Calculated properties

Formula; Space group; Case; Functional; Remark; Result; expt.
AgAl4; I4/m, no. 87; Pb(Al) center (site 1 of 2), substituted fraction x = 1/32; rev-vdW-DF2; -; electronic density of states near the Fermi level (within about 0.4 eV) 0.381 states/eV per atom; -
MgSc2Sn; P4/mmm, no. 123; neutral Sc(Sn) center, pure-element reservoirs, 32-atom supercell; r2SCAN meta-GGA; -; E_f 2.59 eV; -
TaRhAl2; P4/mmm; (110) surface, 8.3 Å film; r2SCAN meta-GGA; -; electronic density of states near the Fermi level (within about 0.2 eV) 0.518 states/eV per atom; -
CoPt3Cu3; R3m, no. 160; -; r2SCAN meta-GGA; -; mean atomic volume 13.4 Å^3/atom; -
(101)-oriented Y8InSe4 surface; I4/m, no. 87; 3.8 Å thick film; PET-OMat-S (machine-learned potential); -; specific surface energy 0.87 J m-2; -
Rh2PtCuAl8; C222, no. 21; -; BEEF-vdW; -; electronic density of states near the Fermi level (within about 0.4 eV) 0.404 states/eV per atom; -
VRh2Ga; P4/mmm, no. 123; Cu(Rh) center, substituted fraction x = 1/16; HSE06 hybrid DFT; doubtful: the cells may differ in a second way, such as a distortion that only some of them made, so their differences needn't come from the stated change; electronic density of states near the Fermi level (within about 0.4 eV) 0.374 states/eV per atom; -
CrWB8; Pmmm, no. 47; -; DFT-LDA; -; electronic density of states near the Fermi level (within about 0.4 eV) 0.132 states/eV per atom; -
Rh2Ni3; R-3m, no. 166; -; HSE06 hybrid DFT; -; "electronic density of states near the Fermi level (within about 0.2 eV) 0.503 states/eV per atom; spin polarisation of the electronic states near the Fermi level -43.24 %; highest spin moment of any atom 1.232 μ_B"; -
ordered In0.4Ga0.4Al0.2Sb; I-4m2, no. 119; Zn(Ga) center, substituted fraction x = 1/6; DFT (PBEsol); -; substitution energy 0.42 eV; -
YScCSe; R3m, no. 160; -; PET-OMat-S (machine-learned potential); -; lowest zone-center optical phonon frequency (negative if imaginary) 132.4 cm⁻¹; -
ordered ZnS0.8Te0.2; I-4, no. 82; -; r2SCAN meta-GGA; -; formation energy -0.88 eV atom⁻¹; -
TiV2Si6; C222, no. 21; neutral Vac(V) center, pure-element reservoirs, 36-atom supercell; MS-PBEl; doubtful: it includes the strain energy of another functional's geometry; E_f 3.67 eV; -
Cu3Pd3Au6In4; Fmmm, no. 69; -; DFT (PBEsol); doubtful; electronic density of states near the Fermi level (within about 0.4 eV) 0.358 states/eV per atom; -
ScZnGe; P63/mmc; Sb substituting for Ge, 1 in 12; r2SCAN+SOC; -; electronic density of states near the Fermi level (within about 0.4 eV) 0.254 states/eV per atom; -
CaNi2O5; Pmmn, no. 59; Cu(Ni) center, substituted fraction x = 1/8; r2SCAN+rVV10; -; "electronic density of states near the Fermi level (within about 0.4 eV) 0.261 states/eV per atom; spin polarisation of the electronic states near the Fermi level 27.71 %; total spin moment ms of the cell 7.14 μ_B; highest spin moment of any atom 0.846 μ_B"; -
MgIrP; P21/c, no. 14; Rh(Ir) center, substituted fraction x = 1/8; r2SCAN meta-GGA; -; electronic density of states near the Fermi level (within about 0.4 eV) 0.205 states/eV per atom; -
(11-20)-oriented AlB2-type HfB2 surface; P6/mmm, no. 191; 10.9 Å thick film; r2SCAN+rVV10; doubtful: it includes the strain energy of another functional's geometry; specific surface energy 4.10 J m-2; -
tetragonal WO3; P4/ncc; Pd substituting for W, 1 in 8; HSE06 hybrid DFT; -; "calculated widest band gap in the vicinity of the Fermi level 1.058 eV; calculated HOMO-LUMO gap 0.587 eV; total spin moment ms of the cell 2 μ_B; highest spin moment of any atom 1.057 μ_B"; undoped WO3 (P21/c): band gap 2.6 eV
SrY2O4; Cmcm; -; DFT (PBEsol); -; formation energy -3.43 eV atom⁻¹; -
LuFe2; P63/mmc, no. 194; neutral H(i) center, 36 atoms per supercell; DFT (PBEsol); -; largest displacement of a host atom 0.106 angstrom; -
InNiO3; R3c; (11-20) surface, 7.8 Å film; PBEsol+DMFT; -; "highest long-lived on-site d-electron moment in the paramagnetic (PM) phase 1.113 μ_B; maximum short-time (τ = 0) d-shell moment 1.490 μ_B; ratio of the quasiparticle effective mass to the band mass 4.788"; -
VNICl3; P-1; sheet, 2 layers; rVV10; -; harmonic average of the effective mass of holes over crystal directions 1.633 m_0; -
ScIr2In; Fm-3m, no. 225; neutral Sc(In) center, 32 atoms per supercell; DFT (PBEsol); doubtful: the average over energy may be far from the value at the Fermi level itself, and can even change the other way; electronic density of states near the Fermi level (within about 0.4 eV) 0.288 states/eV per atom; -
Co2Ni; I41/amd; (001) surface, 5.2 Å film; PBEsol+SOC; -; specific surface energy 2.83 J m-2; -
LuZnSn2; -; (100) slab, ca. 8 Å thick; SG4; doubtful; electronic density of states near the Fermi level (within about 0.2 eV) 0.615 states/eV per atom; -
ordered Cu2ZnSn0.5Ge0.5Se4; C2, no. 5; -; DFT (PBEsol); -; energy of mixing ΔE_mix (reference states: Cu2ZnSnSe4 and Cu2ZnGeSe4, both in space group I-4) 3.146 meV per atom; -
(110)-oriented Mg4NbPd5 surface; P4/mmm, no. 123; 8.3 Å thick film; r2SCAN meta-GGA; -; calculated band-gap energy 0.00 eV; -
(100)-oriented KCO2H surface; Cmcm, no. 63; 8.8 Å thick film; HISS; -; calculated Eg (direct) 7.061 eV; -
(010)-oriented ordered Cd0.8Hg0.2Se0.2Te0.8 surface; Cm, no. 8; 4.5 Å thick film; HSE06 hybrid DFT; -; "nearest-neighbor distance averaged over all atoms 2.706 angstrom; distance between the top and bottom atomic planes of the slab 2.881 angstrom; separation of the closest pair of atoms 2.580 angstrom"; -
Ca3FeO4; Pm-3m, no. 221; -; EV93; -; "electronic density of states near the Fermi level (within about 0.4 eV) 0.413 states/eV per atom; spin polarisation of the electronic states near the Fermi level -99.90 %; highest spin moment of any atom 3.600 μ_B"; -
(010)-oriented FeIr5 surface; Cm, no. 8; 4.1 Å thick film; r2SCAN meta-GGA; -; "electronic density of states near the Fermi level (within about 0.2 eV) 0.992 states/eV per atom; spin polarisation of the electronic states near the Fermi level -3.80 %; highest spin moment of any atom 3.301 μ_B"; -